Calculations on Pd₁₂MnHf₃ in P4/mmm (+1.5% [001]/[110] shear strain) with GGA-PBEsol yield a near-Fermi-level density of states (DOS, window half-width ≈ 0.4 eV) of 0.373 states/eV per atom, a spin polarisation in the vicinity of the Fermi level of 14.77 %, an energy difference ΔE with respect to the unstrained lattice of 1.238 meV per atom and a τ of 1.738 GPa. Calculations on AlPd₅ in Pmmn with r²SCAN yield a near-Fermi-level density of states (DOS, window half-width ≈ 0.4 eV) of 0.809 states/eV per atom, a Hill-averaged shear modulus G_H of 41.45 GPa, a Young's modulus E in the Hill approximation of 115.6 GPa, a ν_VRH of 0.395, an isotropic aggregate V_P of 4.751 km/s and a polycrystalline shear wave velocity of 1.980 km/s. Calculations on Co₆Hf₂B in Fm3̄m with DFT-LDA (remark: doubtful: it includes the strain energy of another functional's geometry) yield a formation energy from the elements of -0.5 eV/atom. With r²SCAN, we obtain for ordered Hg₀.₄Zn₀.₆S₀.₄Te₀.₆ in R3m (ε_[11̄00] = -1.5%, uniaxial) a mean atomic volume of 27 Å³ per atom. Calculations on CoFeMn₂ in Imm2 with SOGGA (remark: doubtful: it includes the strain energy of another functional's geometry) yield a formation energy from the elements of 0.1 eV/atom. Calculations on Cu₆Sc₂Ge in C2/m with GGA-PBEsol yield a near-Fermi-level density of states (DOS, window half-width ≈ 0.2 eV) of 0.534 states/eV per atom. Calculations on CO in Pnma with BEEF-vdW (remark: doubtful) yield a direction-averaged hole mass m_h (harmonic mean) of 6.159 mₑ. With rVV10, we obtain for C4O2S4 in P21/c a theoretical direct band gap of 2.450 eV. Calculations on Co₃Sc₆AsP₂ in C2 with r²SCAN yield a unit cell dimension a of 8.414 angstrom, a cell length b of 9.797 angstrom, a c of 5.235 angstrom, a calculated density of 4.824 g/cm^3, a mean distance to the closest neighbouring atom of 2.517 angstrom and an angle β between the conventional lattice vectors a and c of 111.5 degrees. With HSE06+D3, we obtain for SnLa₂Br₂ in R3̄m (+2% equibiaxial strain in (0001)) a theoretical band gap E_g of 0.7 eV. Calculations on IrV₄Nb in F4̄3m with HSE yield a near-Fermi-level density of states (DOS, window half-width ≈ 0.2 eV) of 0.841 states/eV per atom. With HSE, we obtain for MnTi₄Se₈ in C2/m (remark: doubtful) a magnetic moment of 0.2 μ_B/atom. With r²SCAN-L, we obtain for Ca2Rh3Pt in R-3m (at 2.5 GPa) a near-Fermi-level density of states (DOS, window half-width ≈ 0.2 eV) of 0.782 states/eV per atom. With GGA-PBEsol, we obtain for SnSc₂CdO₆ in R3 (ε_[0001] = -0.5%, uniaxial) a median energy of optical transitions of 7.460 eV, an energy difference ΔE with respect to the unstrained lattice of 0.198 meV per atom and a σ_uniaxial (tensile > 0) of -0.813 GPa. With GGA-PBEsol, we obtain for Au₂Pt₇Cu₅W₂ in I4̄2m a formation energy from the elements of -0.1 eV/atom. With HSE, we obtain for AlTlCs₂Cl₆ in Fm3̄m (+0.75% equibiaxial strain in (111)) a unit cell dimension a of 10.87 angstrom, a calculated density of 3.673 g/cm^3, a mean distance to the closest neighbouring atom of 2.707 angstrom, a shortest Cl nearest-neighbour distance of 2.337 angstrom, a longest Cl bond length in the first coordination shell of 2.337 angstrom and a strain component in the direction normal to (111) of -0.857 %. Calculations on ordered BAl₁.₅In₀.₅N₃ in P1 with HSE yield a theoretical direct band gap of 4.244 eV and a median energy of optical transitions of 9.640 eV. Calculations on Pd₅Fe₃ in P4/mmm (ε_[100] = -0.8%, uniaxial) with GGA-PBEsol yield a c of 14.93 angstrom, a calculated density of 10.75 g/cm^3, a mean distance to the closest neighbouring atom of 2.613 angstrom, a shortest Fe nearest-neighbour distance of 2.607 angstrom, a longest Fe bond length in the first coordination shell of 2.701 angstrom and an average lateral strain of 0.231 %. Calculations on ordered Ge₁.₅Si₁.₅C in Pm (+1% equibiaxial strain in (001)) with PET-MAD-S 1.6 (machine-learned potential) yield a mean atomic volume of 16 Å³ per atom. Calculations on FeS (iron(II) sulfide) in P6̄m2 (pressure: 12 GPa) with MS1 (remark: not the ground state) yield a theoretical band gap E_g of 0.0 eV. In the lab, FeS (P-62c) shows a band gap of 0.1 eV (p-type). With MS-PBEl, we obtain for PbFeGe in P4₂/mcm a near-Fermi-level density of states (DOS, window half-width ≈ 0.4 eV) of 0.552 states/eV per atom, a spin polarisation in the vicinity of the Fermi level of -22.31 % and a maximum site-projected spin moment of 2.582 Bohr magnetons. Calculations on Sr₂AlNbO₆ (strontium aluminum niobate) in P4/mmm with r²SCAN yield a formation energy from the elements of -3.3 eV/atom. With rMS-RPBEl, we obtain for Cd₃Tm in Pm3̄m a magnetic moment of 0.3 μ_B/atom. Calculations on Zn₄Pd₄La₃ in Immm with r²SCAN yield a Debye temperature from elastic wave velocities of 184.0 K.